Simulation summary

RhCl(PF3)2 on C2H5-precovered Rh(111) (5.1 C2H5/nm²), surface cell area 1.57 nm² | RPBE//rev-vdW-DF2 (remark: the same calculation in rev-vdW-DF2 missed its lab check on clean surfaces; it may split as it lands) | ΔΔE_ads vs. clean surface (positive = weaker binding) 2.53 eV
CO$_{2}$(ads) on (Al,Ni)-terminated NiAl(110) with CO(ads) already present at 8.5 nm⁻², simulation cell of 0.94 nm² in the surface plane | RPBE//rev-vdW-DF2 (remark: the same calculation in rev-vdW-DF2 missed its lab check on clean surfaces; it binds differently on the clean surface) | ΔΔE_ads vs. clean surface (positive = weaker binding) -0.05 eV
Si$_{2}$H$_{6}$ adsorbate on Si-terminated NbSi$_{2}$(10-12) bearing 5.2 I atoms nm⁻², simulation cell of 1.53 nm² in the surface plane | optB88-vdW//rev-vdW-DF2 (remark: the same calculation in rev-vdW-DF2 missed its lab check on clean surfaces; the surface itself rearranges; an adsorbed state may be short-lived; it may split as it lands; it binds differently on the clean surface) | ΔΔE_ads vs. clean surface (positive = weaker binding) 0.26 eV
BH$_{3}$ adsorbed on a (0001) ruthenium surface already carrying 2.5 acetylacetonate groups per square nanometer, 1.59 nm² cell, acac: acetylacetonate | r2SCAN+rVV10//rev-vdW-DF2 (remark: the same calculation in rev-vdW-DF2 missed its lab check on clean surfaces; the clean surface's cell may differ in width) | ΔΔE_ads vs. clean surface (positive = weaker binding) 0.11 eV
MeCp-precovered Ir(111) (1.9 ligands/nm²) with adsorbed COOH, simulation cell of 1.61 nm² in the surface plane | RPBE//rev-vdW-DF2 (remark: the same calculation in rev-vdW-DF2 missed its lab check on clean surfaces; the clean surface's cell may differ in width) | ΔΔE_ads vs. clean surface (positive = weaker binding) 0.21 eV
C$_{6}$H$_{6}$/C54-TiSi$_{2}$(111) (Si-terminated, Si precoverage 17.6 nm⁻²), simulation cell of 1.82 nm² in the surface plane | optB88-vdW//rev-vdW-DF2 (remark: the same calculation in rev-vdW-DF2 missed its lab check on clean surfaces; the layer is metastable; the clean surface's cell may differ in width) | ΔΔE_ads vs. clean surface (positive = weaker binding) 0.01 eV
C$_{2}$H$_{5}$-precovered Mo(110) (3.6 C$_{2}$H$_{5}$ per nm²) with adsorbed MoCl$_{5}$, simulation cell of 1.12 nm² in the surface plane | optB88-vdW//rev-vdW-DF2 (remark: the same calculation in rev-vdW-DF2 missed its lab check on clean surfaces; the layer rearranges into a higher form than its reference, and a lower one may exist; it may split as it lands; an adsorbed state may be short-lived) | ΔΔE_ads vs. clean surface (positive = weaker binding) 0.30 eV
IrH(PF3)4 adsorbed on Si-terminated IrSi(011) (axes b < a < c) precovered with 5.1 Cl per nm², simulation cell of 1.57 nm² in the surface plane | optB88-vdW//rev-vdW-DF2 (remark: the same calculation in rev-vdW-DF2 missed its lab check on clean surfaces; it binds differently on the clean surface) | ΔΔE_ads vs. clean surface (positive = weaker binding) 0.57 eV
CoCl adsorbed on Co/Si-terminated CoSi(100) precovered with 15.4 Si per nm², 1.56 nm² cell | rev-vdW-DF2 (remark: this method missed its lab check on clean surfaces; the surface itself rearranges; the layer rearranges into a higher form than its reference, and a lower one may exist; an adsorbed state may be short-lived; the layer is metastable; the clean surface's cell may differ in width) | ΔΔE_ads vs. clean surface (positive = weaker binding) -0.29 eV
SiH2Cl2 adsorbed on Ni/Si-terminated NiSi(111) precovered with 1.9 (Cp) per nm², 1.54 nm² cell | RPBE//rev-vdW-DF2 (remark: the same calculation in rev-vdW-DF2 missed its lab check on clean surfaces; an adsorbed state may be short-lived; the clean surface's cell may differ in width) | ΔΔE_ads vs. clean surface (positive = weaker binding) 0.00 eV
SiHCl$_{2}$/CoSi$_{2}$(111) (Si termination, CH$_{2}$CHCH$_{2}$ precoverage 6.3 nm⁻²), simulation cell of 1.12 nm² in the surface plane | optB88-vdW//rev-vdW-DF2 (remark: the same calculation in rev-vdW-DF2 missed its lab check on clean surfaces; the surface itself rearranges; an adsorbed state may be short-lived; the search may have missed a lower arrangement of the layer; it binds differently on the clean surface) | ΔΔE_ads vs. clean surface (positive = weaker binding) 2.01 eV
MoCl5 adsorbed on Si-terminated Mo3Si(110) precovered with 5.2 I per nm², 1.35 nm² cell | RPBE//rev-vdW-DF2 (remark: the same calculation in rev-vdW-DF2 missed its lab check on clean surfaces; an adsorbed state may be short-lived; it may split as it lands; it binds differently on the clean surface) | ΔΔE_ads vs. clean surface (positive = weaker binding) 2.00 eV
atomic Cl adsorbed on Si-terminated NiSi2(111) precovered with 3.3 (EtCp) per nm², simulation cell of 1.54 nm² in the surface plane | RPBE//rev-vdW-DF2 (remark: the same calculation in rev-vdW-DF2 missed its lab check on clean surfaces; the layer rearranges into a lower form than its reference; the search may have missed a lower arrangement of the layer; the clean surface's cell may differ in width) | ΔΔE_ads vs. clean surface (positive = weaker binding) 0.67 eV
Al(CH3)3 adsorbed on Al-terminated θ-CuAl2(001) precovered with 1.6 hfac per nm², 1.83 nm² cell, hfac: hexafluoroacetylacetonate | rev-vdW-DF2 (remark: this method missed its lab check on clean surfaces; the surface itself rearranges; the clean surface's cell may differ in width) | ΔΔE_ads vs. clean surface (positive = weaker binding) 0.06 eV
MoCl5 adsorbed on Si-terminated tetragonal MoSi2(112) precovered with 7.3 H per nm², 1.24 nm² cell | optB88-vdW//rev-vdW-DF2 (remark: the same calculation in rev-vdW-DF2 missed its lab check on clean surfaces; the layer rearranges into a higher form than its reference, and a lower one may exist; it may split as it lands; an adsorbed state may be short-lived; it binds differently on the clean surface) | ΔΔE_ads vs. clean surface (positive = weaker binding) 1.08 eV
Al(CH$_{3}$)$_{3}$ adsorbate on Al-terminated RuAl(100) bearing 16.7 F atoms nm⁻², simulation cell of 1.07 nm² in the surface plane | r2SCAN+rVV10//rev-vdW-DF2 (remark: the same calculation in rev-vdW-DF2 missed its lab check on clean surfaces; the surface itself rearranges; an adsorbed state may be short-lived; it binds differently on the clean surface) | ΔΔE_ads vs. clean surface (positive = weaker binding) 1.26 eV